DFT results

Calculations on InGaS2Se (#36) with rVV10 (remark: without LO-TO splitting) yield a highest Γ-point phonon frequency of 353 1/cm.
Calculations on NbAu2 intermetallic (#191) with PBEsol yield a c-axis resistivity due to electron-phonon scattering at room temperature of 7.913 uOhm cm, a λ_e-ph of 0.221 and a mean free path l_e of conduction electrons at room temperature of 12.09 nm.
With HSE06, we obtain for Ni2CuAl3 intermetallic (#164) a c33 of 311.5 GPa, a c44 of 67.10 GPa, a ν_H of 0.283, a polycrystalline P-wave velocity of 6.606 km s⁻¹, a polycrystalline shear wave velocity of 3.631 km s⁻¹ and a Debye characteristic temperature from elastic data of 523.8 K.
Calculations on Mg4ZnAl intermetallic (#97) with r2SCAN yield a density of 2.593 g/cc, a mean nearest-neighbour (NN) spacing of 2.789 Å and a ⟨d_NN⟩ (Zn site, 10-fold coordination) of 2.831 Å.
With LDA, we obtain for Ta5W3 intermetallic (#123) a DOS within ~0.2 eV of E_F of 0.842 states/eV per atom.
With PBEsol, we obtain for Cd2MgSTe2 (#119) (remark: doubtful) a static dielectric constant κ of 10.0.
With r2SCAN, we obtain for GaInAsSb (P3m1) (+0.75% biaxial strain in the (11-20) plane) a calculated band gap of 0.00 eV.
With PBEsol, we obtain for the zirconium aluminum carbide Zr2AlC (#166) (using the Zr2GaC cell parameters) a DOS within ~0.2 eV of E_F of 0.380 states/eV per atom, a ⟨v_F⟩ of 4.538 10⁵ m/s, a ħω_p (directional average) of 3.928 eV, a basal-plane Drude plasma energy ħω_p of 4.503 eV, an unscreened plasma frequency along c of 2.394 eV and a (ρλ)_avg over directions of 17.30 10⁻¹⁶ Ω m².
With r2SCAN+D3(BJ), we obtain for CsNO2 (cesium nitrite) (#44) a mean atomic volume of 25.0 Å3/atom.
With LDA, we obtain for TaNbCN (#44) a DOS within ~0.2 eV of E_F of 0.573 states/eV per atom, a ⟨v_F⟩ of 3.237 10⁵ m/s, a ħω_p (directional average) of 4.320 eV and a (ρλ)_avg over directions of 9.593 10⁻¹⁶ Ω m².
With SevenNet-0 (machine-learned potential), we obtain for Ag7Sn intermetallic (#225) (+1.5% biaxial strain parallel to (111)) a lowest zone-centre optic mode frequency (negative when imaginary) of 50.20 1/cm.
With TASK, we obtain for ordered HgSe0.25Te0.75 (#115) (using the Cd4SeTe3 cell parameters) a calculated band gap of 0.00 eV.